AlB<sub>4</sub>N<sub>5</sub> (space group No. 82), at 6 GPa; r2SCAN; relative volume variation -1.703 %
D022 NbPd<sub>3</sub>, -1.5% biaxial strain in the (110) plane, other dimensions held; r2SCAN; computed E<sub>gap</sub> 0.00 eV
Cu<sub>2</sub>ZnIn<sub>2</sub>Se<sub>5</sub> (space group No. 8), on the lattice of Cu2CdIn2Se5; SCAN0; computed min. direct gap 1.391 eV
In<sub>4</sub>As<sub>3</sub>Sb (space group No. 160); GFN1-xTB (tight binding); volume 29.7 Å³ per atom
Rb<sub>2</sub>Li<sub>2</sub>ThO<sub>4</sub> (space group No. 12), +2.25% biaxial strain in the (010) plane; r2SCAN+D3(BJ)-ATM; minimum optical phonon frequency ω<sub>min</sub> at the Γ point (imaginary modes negative) 40.67 1/cm; relative permittivity ε<sub>r</sub> (electronic contribution, averaged over directions) 3.185; directionally averaged long-wavelength refractive index 1.785
In<sub>3</sub>GaTe<sub>4</sub>I<sub>4</sub> (space group No. 1); rVV10; density ρ 5.144 g/cm³; average nearest-neighbor distance 2.737 Å; lattice parameter a 8.106 Å; cell length b 8.420 Å; unit-cell parameter c 8.668 Å; average distance d<sub>avg</sub> from In to the 4 nearest atoms 2.863 Å
BaSr<sub>3</sub>Mg<sub>2</sub>Sb<sub>3</sub>As (space group No. 8); PBEsol; effective mass of electrons 0.33 m₀
Pb3ZnTe4 (space group C2/m); r2SCAN; formation enthalpy -0.40 eV atom⁻¹
Ni<sub>2</sub>CuAl (space group No. 123); r2SCAN; volume 11.2 Å³ per atom
YBO<sub>2</sub>Se (space group No. 36); PBEsol; volume 19.1 Å³ per atom
BiSb<sub>3</sub>Ge<sub>2</sub>O<sub>10</sub> (space group No. 1); r2SCAN; computed E<sub>gap</sub> 3.12 eV
LaFe2Al (space group R-3m); PBEsol; bulk modulus 88 GPa
Ga2AlP2As (space group P3m1); PBEsol; transverse elastic wave velocity in the polycrystal 3.443 km s⁻¹; Debye temperature derived from elastic moduli 412.5 K
Sc<sub>2</sub>InAl (space group No. 123); r2SCAN; electronic DOS in a window of about ±0.4 eV centered on the Fermi energy 0.766 states/eV per atom; highest zone-center phonon frequency of the computed cell 293.6 1/cm
Mg<sub>6</sub>CdZnSe<sub>8</sub> (space group No. 123); PBEsol (remark: without LO-TO splitting); highest optical phonon frequency at Γ 233 1/cm
L12 Pt3Ti (space group Pm-3m); WC (remark: without LO-TO splitting); highest optical phonon frequency at Γ 177 1/cm
Y<sub>2</sub>Se<sub>3</sub> (space group No. 167); PBEsol (remark: without LO-TO splitting); highest optical phonon frequency at Γ 201 1/cm
Ni<sub>2</sub>CuAl<sub>3</sub> (space group No. 65), at 20 GPa; HSE06; minimum optical phonon frequency ω<sub>min</sub> at the Γ point (imaginary modes negative) 97.59 1/cm
BaZrO3 (space group Imma), on the lattice of SrZrO3; HSE06; average nearest-neighbor distance 2.190 Å
BeCd<sub>3</sub>TeS<sub>3</sub> (space group No. 160); HSE06 (remark: doubtful: two programs disagree under PBEsol); volume 24.3 Å³ per atom
ScSeF (space group No. 129); r2SCAN; density ρ 5.190 g/cm³; average nearest-neighbor distance 2.478 Å; lattice parameter a 3.645 Å; unit-cell parameter c 6.885 Å; average distance from the Sc site to its 4 nearest neighbors 2.332 Å
Ni<sub>2</sub>B (space group No. 12); r2SCAN-L (remark: doubtful: it includes the strain energy of another functional's geometry); formation enthalpy -0.25 eV atom⁻¹; vs experiment: Ni2B (tetragonal, I4/mcm): formation enthalpy -63.8 kJ/mol (298 K)
Sc3InY2N6 (space group P3m1); HSE06; computed E<sub>gap</sub> 1.38 eV
Mg<sub>3</sub>Pd<sub>2</sub>Ag<sub>3</sub> (space group No. 189); r2SCAN; ab-plane electron-phonon resistivity at 300 K 5.305 uOhm cm; phonon-limited electrical resistivity ρ<sub>c</sub> at 300 K 7.572 uOhm cm; electron-phonon coupling constant λ 0.250; mean free path of electrons at 300 K 20.82 nm